Within DFT-r2SCAN, Al3PAs2 in Imm2 (biaxially strained by -3% in the (001) plane) is found to have a largest P–ligand distance in the first coordination shell of 2.364 angstrom and a relative change in the (001) interplanar spacing of 2.800 %.
Within DFT-r2SCAN, Al2NP in Cm (uniaxially strained by -1% along [100]) is found to have a largest P–ligand distance in the first coordination shell of 2.352 angstrom and a mean ε_trans of 0.220 %.
Within DFT-r2SCAN, ordered NbAs0.25P0.75 in C2 (biaxially strained by +0.75% in the (001) plane) is found to have a largest P–ligand distance in the first coordination shell of 2.595 angstrom and a relative change in the (001) interplanar spacing of -0.320 %.
Within DFT-HSE06, PdP2 in C2/c (uniaxially strained by -2.4% along [001]) is found to have a largest P–ligand distance in the first coordination shell of 2.333 angstrom and a mean ε_trans of 0.693 %.
Within DFT-r2SCAN, Rb2PdAsP in P21/m (biaxially strained by +1.2% in the (001) plane) is found to have a largest P–ligand distance in the first coordination shell of 2.404 angstrom and a relative change in the (001) interplanar spacing of -1.262 %.
AlB2PAs2 in Imm2 (under 5 GPa pressure) was studied in DFT-r2SCAN, where its largest P–ligand distance in the first coordination shell equals 1.958 angstrom and its change in cell volume equals -3.837 %.
Within DFT-HSE06, Ge4RuP4 in P1 (biaxially strained by +1.5% in the (001) plane) is found to have a largest P–ligand distance in the first coordination shell of 2.416 angstrom and a relative change in the (001) interplanar spacing of -0.929 %.
Within DFT-r2SCAN, Sr4NiPtCu2P4 in Imm2 (biaxially strained by -2% in the (001) plane) is found to have a largest P–ligand distance in the first coordination shell of 2.459 angstrom and a relative change in the (001) interplanar spacing of 1.290 %.
Within r2SCAN+D3(BJ), P in Amm2 (-1% biaxial strain in the (001) plane) is found to have a largest P–ligand distance in the first coordination shell of 2.333 angstrom and a relative change in the (001) interplanar spacing of 0.692 %.
Ag2VPO6 in C2/m (under 4 GPa pressure) was studied in DFT-r2SCAN, where its largest P–ligand distance in the first coordination shell equals 1.541 angstrom and its change in cell volume equals -4.838 %.
Within DFT-r2SCAN, Rh3AsP in I212121 is found to have a largest P–ligand distance in the first coordination shell of 2.497 angstrom.
2-MnP4 in P-1 (-1% biaxial strain in the (010) plane) was studied in DFT-HSE06, where its largest P–ligand distance in the first coordination shell equals 2.327 angstrom and its relative change in the (010) interplanar spacing equals 0.297 %.